Crystal & Space group & measured & Functional & Hill-averaged shear modulus G$_{H}$ [GPa] & Aggregate Young's modulus Y (VRH) [GPa] & Total energy with respect to the P43212 structure [meV atom⁻¹] & Poisson's ratio (Voigt–Reuss–Hill average) & Vickers hardness H$_{V}$ from an empirical formula [GPa] & Aggregate compressional wave velocity V$_{P}$ [km s⁻¹] \\
\hline
4H-Ge & P63/mmc & Ge (Fd-3m): Young's modulus = 130.3 GPa (298 K, quasi-isotropic), Poisson's ratio = 0.27 (298 K), microindentation hardness = 7.644 GPa, longitudinal speed of sound = 5400 m/s; Ge (diamond cubic, Fd-3m): shear modulus = 52 GPa (300 K, square root of c44(c11-c12)/2 from single-crystal constants) & PET-MAD-S 1.6 (machine-learned potential) & 36.21 & 90.37 & -192.1 & 0.248 & 5.467 & 4.540 \\